DFT results

* CH4 on low-cristobalite SiO2(101) with OSiMe3 and OH densities of 2.4 and 2.4 per nm², respectively, coverage 0.61 per nm², intact: r²SCAN+rVV10 (remark: not checked against measurements; one of several forms of this termination) Ead (negative values indicate attraction to the surface) -0.22 eV